Simulation summary

Crystal; Case; Theory; Remark; s-electron gain inside the atomic sphere vs. the same atom with no defect
amorphous Ga-Zn-O with Ga:Zn = 1:2; "Zn atom (with a share of the trapped electrons; neighbours O at 1.99, 1.99 and 2.02 Å; nearest metal Zn at 2.43 Å; 1.76 Å from the defect) at an O vacancy holding one H (charge -1; as H on metal; the missing O was bonded to 4 Zn; nearest metals Zn at 1.8 Å, Zn at 1.8 Å, Zn at 2.0 Å, Zn at 2.2 Å and Ga at 3.1 Å)"; r2SCAN; "a learned potential made the glass; it may ionize in a larger cell; metals trap two of the electrons, and in HSE06 such forms are almost never as stable as charge +1"; 0.04
a-InGaZnO (In:Ga:Zn = 1:4:1); "In atom (with a share of the trapped electrons; neighbours O at 2.23, 2.24, 2.28, 2.36 and 2.45 Å; nearest metal Zn at 2.61 Å; 3.31 Å from the defect) at interstitial H (charge -1; as a hydroxyl; nearest metals Ga at 2.3 Å, Ga at 2.5 Å, Ga at 2.5 Å, Ga at 2.9 Å and In at 3.3 Å)"; r2SCAN; "a learned potential made the glass; metals trap two of the electrons, and in HSE06 such forms are almost never as stable as charge +1; includes a lasting rearrangement of the glass"; 0.15
amorphous In-Ga-O with In:Ga = 1:2; "In atom (with a share of the trapped electrons; neighbours O at 2.17, 2.23, 2.32 and 2.55 Å; nearest metal In at 2.86 Å; 4.03 Å from the defect) at an O vacancy holding one H (charge -1; as H on metal; the missing O was bonded to 3 Ga; nearest metals Ga at 1.9 Å, Ga at 2.1 Å, Ga at 2.4 Å, Ga at 2.7 Å and Ga at 3.4 Å)"; r2SCAN; "a learned potential made the glass; it may ionize in a larger cell; metals trap two of the electrons, and in HSE06 such forms are almost never as stable as charge +1"; 0.22
amorphous Ga-Zn-O with Ga:Zn = 5:1; "Ga atom (with a share of the trapped electrons; neighbours O at 1.86, 1.89 and 1.90 Å; nearest metal Ga at 2.35 Å; 1.77 Å from the defect) at an O vacancy holding one H (charge -1; as H on metal; the missing O was bonded to 3 Ga; nearest metals Ga at 1.8 Å, Ga at 1.8 Å, Ga at 1.9 Å, Zn at 3.6 Å and Ga at 3.6 Å)"; r2SCAN; "a learned potential made the glass; metals trap two of the electrons"; 0.12
amorphous In2O3; "In atom (with a share of the trapped electrons; neighbours O at 2.18, 2.25, 2.25 and 2.26 Å; nearest metal In at 3.08 Å; 1.91 Å from the defect) at an O vacancy with one H 3.8 Å away (charge -1; as H on metal; the missing O was bonded to 3 In; the metals nearest to the vacant site are In at 1.8 Å, In at 1.9 Å, In at 2.2 Å, In at 3.5 Å and In at 3.5 Å)"; r2SCAN; "a learned potential made the glass; it may ionize in a larger cell; metals trap two of the electrons, and in HSE06 such forms are almost never as stable as charge +1"; 0.17
amorphous In-Ga-O with In:Ga = 3:1; "In atom (with a share of the trapped electrons; neighbours O at 2.08, 2.11, 2.13 and 2.28 Å; nearest metal In at 2.94 Å; 1.83 Å from the defect) at an O vacancy (charge 0; the missing O was bonded to 3 In; nearest metals In at 1.6 Å, In at 1.8 Å, In at 2.3 Å, Ga at 3.6 Å and In at 3.8 Å)"; r2SCAN; a learned potential made the glass; 0.07
a-InGaZnO (In:Ga:Zn = 1:1:2); "Zn atom (with a share of the trapped electrons; neighbours O at 1.94, 2.05 and 2.23 Å; nearest metal In at 2.68 Å; 1.95 Å from the defect) at an O vacancy with one H 4.8 Å away (charge -1; as H on metal; the missing O was bonded to 1 In and 2 Zn; the metals nearest to the vacant site are In at 1.4 Å, Zn at 2.0 Å, Zn at 2.5 Å, Zn at 3.1 Å and Zn at 3.3 Å)"; r2SCAN; "a learned potential made the glass; metals trap two of the electrons, and in HSE06 such forms are almost never as stable as charge +1"; 0.05
a-InGaZnO (In:Ga:Zn = 2:1:3); "Zn atom (with a share of the trapped electrons; neighbours O at 1.95 and 2.01 Å; nearest metal Zn at 2.43 Å; 1.57 Å from the defect) at an O vacancy (charge 0; the missing O was bonded to 1 In, 1 Ga and 2 Zn; nearest metals Zn at 1.6 Å, Zn at 1.6 Å, In at 2.0 Å, Ga at 2.3 Å and Zn at 3.3 Å)"; r2SCAN; a learned potential made the glass; 0.15
a-InGaZnO (In:Ga:Zn = 3:1:1); "In atom (with a share of the trapped electrons; neighbours O at 2.14, 2.15, 2.16 and 2.25 Å; nearest metal Zn at 2.55 Å; 2.93 Å from the defect) at interstitial H (charge -1; as a hydroxyl; nearest metals Ga at 2.5 Å, In at 2.7 Å, Ga at 2.7 Å, In at 2.9 Å and Ga at 3.1 Å)"; r2SCAN; "a learned potential made the glass; it may ionize in a larger cell; metals trap two of the electrons, and in HSE06 such forms are almost never as stable as charge +1; includes a lasting rearrangement of the glass"; 0.13
amorphous Ga-Zn-O with Ga:Zn = 1:5; "Zn atom (with a share of the trapped electrons; neighbours O at 1.96 and 1.98 Å; nearest metal Zn at 2.35 Å; 3.87 Å from the defect) at interstitial H (charge -1; as a hydroxyl; nearest metals Zn at 2.4 Å, Zn at 2.5 Å, Zn at 2.6 Å, Zn at 2.6 Å and Zn at 2.8 Å)"; r2SCAN; "a learned potential made the glass; it may ionize in a larger cell; metals trap two of the electrons, and in HSE06 such forms are almost never as stable as charge +1; includes a lasting rearrangement of the glass"; 0.15
amorphous Ga-Zn-O with Ga:Zn = 2:1; "Ga atom (with a share of the trapped electrons; neighbours O at 1.89, 1.89 and 1.92 Å; nearest metal Ga at 2.51 Å; 1.46 Å from the defect) at an O vacancy (charge 0; the missing O was bonded to 2 Ga and 1 Zn; nearest metals Ga at 1.5 Å, Ga at 1.6 Å, Zn at 3.3 Å, Ga at 3.3 Å and Ga at 3.5 Å)"; r2SCAN; a learned potential made the glass; 0.08
amorphous In-Ga oxide (In:Ga = 2:1); "Ga atom (with a share of the trapped electrons; neighbours O at 1.93, 1.93, 2.01 and 2.05 Å; nearest metal In at 2.86 Å; 1.86 Å from the defect) at an O vacancy (charge 0; the missing O was bonded to 1 In and 2 Ga; nearest metals In at 1.5 Å, Ga at 1.9 Å, In at 3.2 Å, Ga at 3.2 Å and Ga at 3.4 Å)"; r2SCAN; "a learned potential made the glass; includes a lasting rearrangement of the glass"; 0.06
a-InGaZnO4 obtained at a quenching rate of 3 K ps⁻¹; "In atom (with a share of the trapped electrons; neighbours O at 2.19, 2.19, 2.37 and 2.38 Å; nearest metal Ga at 2.64 Å; 4.89 Å from the defect) at an O vacancy holding one H (charge -1; as H on metal; the missing O was bonded to 1 In, 1 Ga and 1 Zn; nearest metals Zn at 1.7 Å, In at 2.0 Å, Ga at 2.6 Å, Ga at 3.4 Å and Ga at 3.6 Å)"; r2SCAN; "a learned potential made the glass; metals trap two of the electrons, and in HSE06 such forms are almost never as stable as charge +1"; 0.17
a-InGaZnO (In:Ga:Zn = 10:1:1); "In atom (with a share of the trapped electrons; neighbours O at 2.07, 2.15 and 2.34 Å; H at 2.00 Å; nearest metal In at 2.92 Å; 1.66 Å from the defect) at an O vacancy with one H 2.1 Å away (charge -1; as H on metal; the missing O was bonded to 3 In and 1 Zn; the metals nearest to the vacant site are In at 1.6 Å, In at 1.8 Å, Zn at 2.4 Å, In at 2.8 Å and In at 3.5 Å)"; r2SCAN; "a learned potential made the glass; it may ionize in a larger cell; metals trap two of the electrons, and in HSE06 such forms are almost never as stable as charge +1"; 0.09
amorphous In-Zn oxide (In:Zn = 1:3); "Zn atom (with a share of the trapped electrons; neighbours O at 2.01, 2.02 and 2.04 Å; nearest metal Zn at 2.45 Å; 3.51 Å from the defect) at interstitial H (charge -1; as a hydroxyl; nearest metals Zn at 2.5 Å, Zn at 2.6 Å, Zn at 2.7 Å, Zn at 2.7 Å and Zn at 2.8 Å)"; r2SCAN; "a learned potential made the glass; it may ionize in a larger cell; metals trap two of the electrons, and in HSE06 such forms are almost never as stable as charge +1; includes a lasting rearrangement of the glass"; 0.08
a-InGaZnO (In:Ga:Zn = 1:3:2); "In atom (with a share of the trapped electrons; neighbours O at 2.15, 2.16 and 2.35 Å; nearest metal Ga at 2.74 Å; 1.79 Å from the defect) at an O vacancy (charge 0; the missing O was bonded to 1 In and 2 Ga; nearest metals Ga at 1.8 Å, In at 1.8 Å, Ga at 2.8 Å, Ga at 3.3 Å and Zn at 3.3 Å)"; r2SCAN; a learned potential made the glass; 0.23